DFT results

rutile TiO2 with 2 Al for Ti and 1 O vacancy in 16 formula units, lowest arrangement found, (110) film at +1% biaxial strain, space group Cm, the ideal rutile cell's axes a ≤ b
functional: PBEsol on r²SCAN+rVV10 geometries
remark: not checked against measurements; the rutile cell can't hold a distortion that may lower it; for one orientation of the dopants
average a-axis dynamical effective charge of aluminum: 3.94 e
site-averaged b-axis Born effective charge of aluminum: 3.94 e
mean aluminum Born dynamical charge along c: 3.50 e
average a-axis dynamical effective charge of titanium: 5.47 e
site-averaged b-axis Born effective charge of titanium: 5.47 e
mean titanium Born dynamical charge along c: 6.96 e

gas-phase reaction ReCp(CO)2(PH3) → ReCp(CO)2 + PH3
functional: ωB97M-V//PBE0-D3(BJ)
remark: not checked against measurements
enthalpy of bond dissociation at 298 K: 229.0 kJ/mol
reaction Gibbs free energy at 298 K and 1 bar: 183 kJ/mol
reaction Gibbs free energy at 500 K and 1 bar: 151 kJ/mol
reaction Gibbs free energy at 700 K and 1 bar: 119 kJ/mol

Si(100)-(2×1) surface made up of H–Si–Si–OH dimers with all OH groups on one side of the row, band of the O-H stretch of OH bonded to Si (one mode per cell) at the reacting site after the step O-H* + HfCl4 → O-HfCl3* + HCl, 1.2 nm² surface cell
functional: r²SCAN+rVV10
remark: not checked against measurements; this method's intensities are noisy on Si and Ge, and weak ones by twofold or more; the product may have lower forms
IR intensity per cell from the dynamic dipole normal to the surface: 25 km/mol

gaseous pentakis(dimethylamido)niobium (Nb(NMe2)5), N atom (bonded to 2 C and Nb; N-C 1.45 Å, N-Nb 1.99 Å), isolated-molecule calculation
functional: HSE06 ΔSCF on r²SCAN+rVV10 geometries
remark: its lab check passed, but lacked some of these elements
N 1s photoelectron peak position on a vacuum-referenced binding-energy scale calibrated with one experimental line: 403.21 eV
XPS chemical shift of N 1s vs. N bonded to 3 H in NH3(g): -2.31 eV

a-InGaZnO4 model prepared by cooling at 3 K/ps, In atom (neighbours O at 2.19, 2.20, 2.22, 2.24 and 2.32 Å; nearest metal Zn at 3.05 Å; 1.97 Å from the defect) with the most spin in its sphere at an O vacancy (charge +1; the missing O was bonded to 2 In and 1 Ga; nearest metals In at 2.0 Å, Ga at 2.0 Å, In at 2.1 Å, Ga at 3.3 Å and Zn at 3.5 Å)
functional: LAK on r²SCAN geometries
remark: a learned potential made the glass; it may ionize in a larger cell; this form is never the stable one in HSE06
atomic s spin population ρs in the PAW sphere: 0.119 electrons
atomic p spin population (PAW sphere): 0.067 electrons
l = 2 spin population in the atom's PAW augmentation sphere: 0.002 electrons

EtSH adsorbed on fluorinated wurtzite ZnO(10-10), with 11.9 F per nm², coverage 0.75 × 10¹⁴ cm⁻², molecular state
functional: RPBE-D3//r²SCAN+rVV10
remark: not checked against measurements; the surface is metastable, as it has a lower form; a bond of the surface opens
energy of adsorption, negative when adsorption is favorable: -1.07 eV

polar Pca2₁ phase of ZrO2 with 25 cat.% Sn, zero stress, single Zr24Sn8O64 SQS, lowest-energy unconstrained switching path found, 32 f.u. reversed
functional: r2SCAN meta-GGA
remark: not checked against measurements; its saddle is one of uniform reversal
polarization reversal barrier: 1.1 meV per formula unit

the reaction PFO* → PO* + F* on Rh(211)
functional: rev-vdW-DF2
remark: not checked against measurements
reaction energy with each species adsorbed separately: -0.34 eV

interstitial F in amorphous In-Ga oxide (In:Ga = 3:1), at a site where it rests at charge -1 as a fluoride ion, with F bonded to Ga at 2.02 Å, In at 2.40 Å, In at 2.43 Å, Fermi level at the conduction band minimum, against ½F2
functional: HSE06 hybrid DFT
remark: a learned potential made the glass; not checked against measurements; one site in one model
E^f (q = -1): -2.44 eV

AsCV3 [Cmcm, No. 63], r²SCAN geometry, a < c < b setting
functional: LAK + Boltzmann transport with a constant mean free path
remark: not checked against measurements
Δρ⊥/ρ0 (orbital, averaged over three axes, Bλ = 100 T·nm): 2.1 %
Δρ⊥/ρ0 (orbital, averaged over three axes, Bλ = 1000 T·nm): 39 %
longitudinal orbital MR ratio [ρ(B) − ρ(0)]/ρ(0) at Bℓ = 100 T nm, three-axis mean: 0.98 %
longitudinal orbital MR ratio [ρ(B) − ρ(0)]/ρ(0) at Bℓ = 1000 T nm, three-axis mean: 17 %

the reaction SiClF* → SiCl* + F* on Ru/Si-terminated CsCl-type RuSi(110)
functional: harmonic transition-state theory on r²SCAN+rVV10//rev-vdW-DF2
remark: the same calculation in rev-vdW-DF2 missed its lab check on barriers
decadic logarithm of the forward rate coefficient in s⁻¹ at 200 °C: 3.5
decadic logarithm of the forward rate coefficient in s⁻¹ at 300 °C: 5.1
decadic logarithm of the forward rate coefficient in s⁻¹ at 400 °C: 6.2
log₁₀(k_−1/s⁻¹), reverse step, per site with θ = 1 for each reacting adsorbate, T = 300 °C: 11.6

atomic Mo on a single SnS2 sheet (1T polytype, isolated adatom), unreacted on the surface
functional: rev-vdW-DF2
remark: the same calculation in r2SCAN+rVV10 missed its lab check
binding energy relative to the free atom (positive = bound): 4.89 eV

clean Ru(0001) surface, reaction Ru(cymene)(chd) → Ru(cymene)* + chd* (Ru(cymene)(chd) = (1,3-cyclohexadiene)(p-cymene)ruthenium) at a full inhibitor layer of (dimethylamino)trimethylsilane (bound by SiMe3(NMe2) → SiC5H14N* + ½ H2; 1.9 per nm²), less one molecule per cell,, surface cell area 1.57 nm²
functional: optB88-vdW//r²SCAN+rVV10
remark: not checked against measurements; a spectator ligand has slipped on or left its metal; an unconfirmed saddle
transition-state energy relative to the separated reactants: -0.64 eV
barrier height measured from the adsorbed state: 1.10 eV
ΔETS, inhibited minus uninhibited surface, each at its best site: 1.42 eV

α-cristobalite SiO2(101) with a single-silanol density of 4.9 nm⁻², band of the Si-O stretch of OH bonded to Si (mixed with the motion of the slab's own bonds; the lower in wavenumber of 2 such; one mode per cell) at the reacting site after the step O-H* + HfCl4 → O-HfCl3* + HCl, 1.6 nm² surface cell
functional: GGA-PBEsol
remark: such values missed their lab check in r2SCAN+rVV10; the product may have lower forms
harmonic vibrational frequency: 911 1/cm

alpha-Al2O3 [R-3c], Sb on Al's site, charge +2, atom: Al with 6 O at 1.80 to 2.10 Å, 2.8 Å from the defect
functional: PBEsol ΔSCF on r²SCAN geometries
remark: such values missed their lab check, which had only other elements
Al 2p BE shift vs. pristine crystal: 1.16 eV

ScAl7N8 [Cm], O on N's site, an ordered alloy, on the 2a site with 3 Al + 1 Sc neighbours at a mean 1.92 Å
functional: HSE06 hybrid DFT
remark: a lower state may be missing; a further charge may be stable; this method missed its lab check
highest stable defect charge state: 1 e
lowest thermodynamically stable charge state: -1 e

t-ZrO2 (112) slab in vacuum (P42/nmc, 8 cation layers), indexed with a = 3.6 Å, b = 3.6 Å, c = 5.2 Å, 1 × (O → 2 Cl) per 37 Å² surface cell on each side
functional: r²SCAN+rVV10
remark: not checked against measurements; it may have no barrier to the lower form; only metastable
surface energy σ (mean of both faces, relative to the crystal and free HCl and H2O at 0 K): 0.7 J m⁻²
total energy referenced to the monoclinic (P21/c) bulk crystal and isolated HCl and H2O at T = 0 K: 258.2 meV per cation
reaction energy relative to the bare film per O replaced by 2 Cl, consuming HCl and releasing H2O (negative if favorable): -2.903 eV
energy relative to the most stable structure found for this film: 28 meV per cation
magnitude of the vacuum potential step across the slab: 0.00 eV
change in ionization potential relative to the bare film (from the bulk VBM, averaged over both surfaces): 2.90 eV

Cu-doped Σ5 (210)[001] symmetric tilt grain boundary in fcc Ir, replacing Ir, 1.21 solute atoms per nm²
functional: LAK + Landauer transport
remark: the same calculation in r2SCAN missed its lab check on pure metals' clean boundaries; may not be converged
impurity-induced excess boundary resistance (resistance × area): 0.125 fΩ m²
area-normalized resistance: 0.609 fΩ m²
mean reflection coefficient for electrons: 55.2 %
ballistic Landauer conductance per unit area: 0.9052 ×10¹⁵ S/m²

TiCl4 on a-HfO2 with 6.7 F per nm², coverage 0.84 × 10¹⁴ cm⁻², molecular state
functional: r²SCAN+rVV10
remark: not checked against measurements; one small patch, and a learned potential made the glass; the surface is metastable, as it has a lower form; a bond of the surface opens
energy of adsorption, negative when adsorption is favorable: -1.28 eV

splitting of adsorbed Ta(NH2)Br3 into adsorbed Ta(NH2)Br2 and one bromine adatom on the nitrogen-terminated (10-11) plane of epsilon-phase TaN
functional: RPBE//rev-vdW-DF2
remark: no saddle, as the path falls straight to the products; the top lies below the separated reactants or products
maximum energy along the proposed reaction path, relative to the adsorbed reactant: -0.23 eV

aqueous-phase addition reaction [WO4]²⁻ + HF → [WO3F(OH)]²⁻
functional: ωB97M-V/SMD//B3LYP-D4 with 12 explicit outer waters plus a DLPNO-CCSD(T) correction found without them
remark: not checked against measurements, and ωB97M-V/SMD's mean absolute error on binding constants is 1.8 log units
log_10 K (25 °C): -0.3

amorphous indium gallium zinc oxide with an atomic ratio of In:Ga:Zn = 3:1:2, Zn atom (bonded to 5 O; to 4 O without the defect; 3.78 Å from the defect) at interstitial H (charge -1; as H on metal; nearest metals Ga at 1.6 Å, Zn at 2.1 Å, In at 3.1 Å, Zn at 3.2 Å and In at 3.3 Å)
functional: HSE06 on r²SCAN geometries
remark: such values missed their lab check; a learned potential made the glass; usually not the lowest form at this charge; includes a lasting rearrangement of the glass
⁶⁷Zn NMR quadrupolar coupling parameter C_Q: 23.8 MHz

GaSb [F-43m], Ca on Ga's site at the antiphase boundary on (110), charge -1, relative to its site in the bulk
functional: PBEsol on rescaled r²SCAN geometries (VASP)
remark: not checked against measurements; at some site the defect moved away as it relaxed
E_seg (1.0 Å from the fault midplane, coordinated by 1 Ga + 3 Sb): 0.187 eV
site energy at 3.3 Å from the fault center with 4 Sb neighbors: -0.064 eV

homogeneous gas-phase protolytic reaction between ZrCl4 and H2O2 producing Zr(OOH)Cl3 and HCl
functional: ωB97M-V//ωB97X-D3(BJ)
remark: this method missed its lab check on activation energies; the saddle lies below the separated products
activation enthalpy ΔH‡ at 298 K for the singlet pathway from isolated reactants: -4.6 kJ/mol

the transition state in the aqueous cleavage of the Al-O bond of [Al(OH)3-OSi(OH)3]⁻ (a cluster model of a silicate of Al) by acid hydrolysis with H3O⁺, 3 further explicit waters, etchant at 1 mol/L, hydrolysis; at this point: Al-O breaks
functional: B3LYP-D4/C-PCM
length of the Al–O bond to the leaving group: 2.809 Å
imaginary frequency (absolute value): 46 1/cm

HfO2:N in the monoclinic P21/c phase, N on 3.12% of the anion sublattice, compensating V_O on 1.56% of sites, Hf32O61N2 supercell, zero stress
functional: r²SCAN+rVV10
remark: not checked against measurements
bulk modulus (Voigt–Reuss–Hill average): 208 GPa
Hill shear modulus, GH: 104 GPa

TiAlN2 [I41/amd], O migration by the interstitial mechanism, at rest O takes a site of N and pushes that atom out, at the highest saddle for diffusion within the (001) plane, O next to 1 Al and 2 Ti and 2 N, host N displaced off the lattice sites
functional: r2SCAN meta-GGA
closest O-Al contact: 1.71 Å
closest O-Ti contact: 1.87 Å
closest O-N contact: 2.07 Å
off-centre distance of oxygen from the closest ideal nitrogen site (vacated): 1.25 Å
oxygen hopping distance: 1.50 Å

cristobalite-like germanium diselenide [I-42d, No. 122], Mo replacing Ge
functional: r²SCAN+rVV10
dNN(Mo–Se) at q = +2: 2.34 Å
Mo dopant offset from the lattice site at q = +2: 0.03 Å
dNN(Mo–Se) at q = +1: 2.37 Å
Mo dopant offset from the lattice site at q = +1: 0.02 Å
dNN(Mo–Se) at q = -1: 2.40 Å
Mo dopant offset from the lattice site at q = -1: 0.01 Å

interstitial F at the coincidence interface of tetragonal MoSi2(110) with β-Si3N4(0001), solute coverage 1 atom per 0.53 nm², 3:1 coincidence cell, 29.9° rotation, Si3N4 strained 3.1% and 2.8%
functional: RPBE
remark: not checked against measurements; an idealized interface, with no sites tried inside the Si3N4
segregation energy of the most favorable segregation site, with respect to an interstitial site in bulk MoSi2 (negative for binding): -4.89 eV

Y-doped polar orthorhombic ZrO2 (Pca2₁) with Y on 6.25% of cation sites and charge-compensating vacancies on 1.56% of O sites, single-domain (111) epitaxial film at +1% in-plane biaxial strain, single Zr30Y2O63 SQS, 1 ∥ long axis, 3 ∥ polarization defined relative to the fluorite phase
functional: r2SCAN meta-GGA
remark: not checked against measurements
piezoelectric strain coefficient d33,f of a clamped thin film, normal to the film plane: -0.68 pm/V

bare Cu(111), ordered monolayer of the phosphonic acid C11H25O3P (R-PO(OH)2 → RPO3H* + ½ H2, R = undecyl)
functional: optB88-vdW on rev-vdW-DF2 geometries
remark: this kind of calculation missed its lab check
grafting density σ with minimum energy per molecule (σ = 3.64, 4.55 or 5.21): 5.21 molecules/nm²

a bilayer of PtSSe (S-Pt-Se from the bottom) on H-MoTe2 in AbA CaB stacking, sites lettered from the bottom, anions in capitals, strained to a common lattice
functional: r²SCAN+rVV10
remark: not checked against measurements
valence-band maximum (VBM) at K vs. vacuum above the slab: -4.672 eV
VBM weight on layer 1 from the bottom: 97 %
VBM weight on layer 2 from the bottom: 3 %
E_CBM(0.73 Γ→K) − E_vac (top side): -4.206 eV
layer 1 character of the conduction-band minimum (bottom layer = 1): 4 %
layer 2 character of the conduction-band minimum (bottom layer = 1): 96 %